Computed values

Compound  Space group  Case  Functional  Remark  Result
adsorbate-free Rh(111)  -  Cl atom (bonded to Mo, and to Rh of the surface; one of 2 alike) of intact adsorbed MoOCl4, coverage 1.01 × 10¹⁴ cm⁻²  r²SCAN+rVV10  at best metastable, as a reacted form is lower  chlorine–molybdenum bond length 2.46 Å; Cl–Rh(surf) bond length 2.35 Å; vertical position with respect to the top non-H surface atom prior to adsorption 2.4 Å
MoO2Cl2 + PH3 → MoO2(PH2)Cl + HCl (gas-phase protonolysis)  -  -  transition-state theory with Eckart tunneling on ωB97M-V//ωB97X-D3(BJ)  this method missed its lab check on rates  decadic logarithm of the fraction of reactive collisions in the infinite-pressure limit at 100 °C -21.4; decadic logarithm of the fraction of reactive collisions in the infinite-pressure limit at 200 °C -17.7; decadic logarithm of the fraction of reactive collisions in the infinite-pressure limit at 300 °C -15.3; decadic logarithm of the fraction of reactive collisions in the infinite-pressure limit at 400 °C -13.5
w-aluminum nitride  -  vacancy–zinc defect pair (V_Al–Zn_Al), charge 0, spin 1, about Cs symmetry, nucleus: N with 3 Al at 1.89 Å, with the most spin  DD-PBE0 on HSE06 geometries  the ground state is unsure; may be spin-contaminated  isotropic part of the nitrogen-14 hyperfine tensor 12.8 MHz; ¹⁴N anisotropic hyperfine constant b (A∥ = a + 2b) 19.0 MHz; ¹⁴N quadrupole coupling constant e²qQ/h 5.78 MHz; spin-up minus spin-down electron count in the atom's Voronoi cell 0.858 electrons
gas-phase reaction Hf(CH3O)3Cp + Si(OH)3(Si(OH)3) → Hf(Si(OH)3)(CH3O)2Cp + Si(OH)3(OCH3)  -  second reactant: a molecular model of an oxygen vacancy, which is an Si-Si bond; surface modeled: silica  r²SCAN-D4//ωB97X-D3(BJ)  not checked against measurements  298 K reaction enthalpy 24.6 kJ mol⁻¹
Al3Zr (zirconium trialuminide)  I4/mmm  freestanding 2.8 nm thick membrane with (001) surface orientation, made, 19-atomic-layer D023 slab, both terminations Al, each cut 2.14 Å above the adjacent Al/Zr layer below it, 300 K, in-plane current along [110]  DFT (r2SCAN)  not checked against measurements  Sharvin conductance per unit width with E_F shifted by -0.2 eV 14.5 G₀/nm; Sharvin conductance per unit width with E_F shifted by -0.1 eV 15.3 G₀/nm; Sharvin conductance per unit width with E_F shifted by +0.1 eV 16.8 G₀/nm; Sharvin conductance per unit width with E_F shifted by +0.2 eV 17.5 G₀/nm
amorphous In-Ga-Zn oxide (In:Ga:Zn = 2:1:1)  -  O atom (bonded to 3 In and 1 Zn at 2.04 to 2.22 Å), defect-free, quenched sample 8  r²SCAN with semicore states  such values missed their lab check; a learned potential made the glass  ¹⁷O quadrupole coupling constant (C_Q) 1.94 MHz
Si(001)/SiO2/HfO2 stack  -  Si atom (bonded to 1 B at 2.05 Å and 3 Si at 2.38 to 2.39 Å; bonded to the added B; 1.7 Å into the Si from the Si/SiO2 interface at the channel's upper face) at a Si dangling bond (backed by two Si and one O) with B in place of the Si (charge 0; 1.0 Å into the Si from the Si/SiO2 interface at the channel's upper face) in a stack  r²SCAN ΔSCF on HSE06 geometries  atoms' shifts narrowly missed their lab check; one small model of the interface; the frozen core made Si's shifts 12% too large in test molecules  Si 2p core-level shift relative to the mean binding energy inside defect-free Si -0.14 eV
monoclinic gallium oxide  -  vacancy–calcium defect pair (V_O–Ca_Ga), charge +3, spin 1, on the Ga site with 4 O at a mean 1.84 Å and the O site with 3 Ga at a mean 1.91 Å, about C1 symmetry, nucleus: Ga with 6 O at 1.92 to 2.07 Å, 2.07 Å from the atom with the most spin, mean of 2 alike  hybrid DFT (HSE06)  the isotropic part lacks core polarization  isotropic hyperfine parameter a(⁶⁹Ga) -23.3 MHz; dipolar hyperfine coupling T(⁶⁹Ga) (A∥ = A_iso + 2T) -0.22 MHz
InGaZnO4 (IGZO)  P2/m  oxygen–aluminum defect pair (O_i–Al_Ga), Ga and Zn ordered in rows, charge -2, C1 symmetry, local vibrational mode: the 3rd highest of 3 found about its light atoms  DFT (r2SCAN)  the structure may be metastable in r2SCAN; may lie within the host's longitudinal optical band  normalized kinetic energy distribution (KED) weight in the mode for a neighboring O atom 1.85 Å away from the defect's Al 0.37; normalized kinetic energy distribution (KED) weight in the mode for a neighboring O atom 1.82 Å away from the defect's Al 0.22; fraction of the mode's kinetic energy localized on the defect's Al atom 0.10; normalized kinetic energy distribution (KED) weight in the mode for a neighboring O atom 1.80 Å away from the defect's Al 0.07
lateral Ta diffusion within the coincidence-lattice interface of Ir(111) on Ti-terminated TiN(111)  -  16:13 lattice match, 13.9° rotation, strains of 0.8% and 0.8% in TiN  DFT (r2SCAN)  this method missed its lab check; an idealized interface  energy difference between substitutional Ta and the most stable state of Ta there 0.00 eV
amorphous-phase La2Si2O7  -  reaction Si-O + CH3OH → Si-OCH3 + H-O of one molecule with one Si-O bond, a single typical 1.66 Å bond between the attacked Si (bound to 4 O) and the leaving O (bound to 2 Si, bond angle 118°)  r²SCAN+rVV10  this method missed its lab check on reaction energies; a learned potential made the glass; other bonds change too; the search is unsure in glasses with a metal  reaction free energy ΔG (T = 25 °C, p = 1 bar for each gas) 1.67 eV; reaction free energy ΔG (T = 400 °C, p = 1 bar for each gas) 2.44 eV; reaction free energy ΔG (T = 900 °C, p = 1 bar for each gas) 3.42 eV
amorphous In-Ga-Zn oxide (In:Ga:Zn = 2:1:3)  -  Zn atom (neighbours O at 1.99, 2.02 and 2.06 Å; H at 1.61 Å; nearest metal Zn at 2.69 Å; 1.61 Å from the defect) at an O vacancy holding one H (charge -1; as H on metal; the missing O was bonded to 2 In and 2 Zn; nearest metals In at 1.4 Å, In at 2.3 Å, Zn at 2.4 Å, Zn at 3.1 Å and Zn at 3.1 Å)  LAK on r²SCAN geometries  such values missed their lab check; a learned potential made the glass; it may ionize in a larger cell; metals trap two of the electrons, and in HSE06 such forms are almost never as stable as charge +1  zinc-67 quadrupolar coupling C_Q -20.5 MHz; EFG tensor asymmetry 0.74